DFT results

formula; symmetry; case; method; result
Mo3Au; Pm-3n; -; HSE; D(E) averaged from about 0.2 eV below to about 0.2 eV above EF 0.584 states/eV per atom
Nb₂Ga; I4/mmm, no. 139; at the lattice parameters of Nb₂Sn; LDA; "D(E) averaged from about 0.2 eV below to about 0.2 eV above EF 1.051 states/eV per atom; mean carrier speed at the Fermi energy 2.592 10⁵ m/s"
HfNbPtS₆; P3m1, no. 156; under uniaxial strain of +1% in the [112̄0] direction; LDA; D(E) averaged from about 0.2 eV below to about 0.2 eV above EF 0.286 states/eV per atom
TaNbRu₂Co₄; Pmm2, no. 25; -; r2SCAN-L; D(E) averaged from about 0.2 eV below to about 0.2 eV above EF 1.019 states/eV per atom